First-principles data

We ran r2SCAN+rVV10 on anatase TiO$_{2}$:Ta,N (1 Ta replacing Ti, 1 N replacing O, 16-formula-unit cell) (lowest arrangement found, stress-free, space group Pm) (remark: not checked against measurements) and found that its min(a, b, c) is 3.776 Å, its intermediate unit-cell dimension is 3.797 Å, its length of the longest cell axis is 9.568 Å, its unit-cell volume per formula unit (V/Z) is 34.29 Å³ and its maximum atomic displacement from ideal positions is 0.08 Å.

We ran r2SCAN+rVV10 on TiO$_{2}$ (α-PbO$_{2}$ prototype, 8 f.u.) with 2 Y-for-Ti and 1 W-for-Ti substitutions (lowest arrangement found, stress-free, space group P1) (remark: not checked against measurements; the α-PbO2-type cell is partly reconstructed; the α-PbO2-type cell's phonons weren't tested) and found that its min(a, b, c) is 4.702 Å, its intermediate unit-cell dimension is 5.079 Å, its length of the longest cell axis is 5.560 Å, its unit-cell volume per formula unit (V/Z) is 33.13 Å³ and its maximum atomic displacement from ideal positions is 0.62 Å.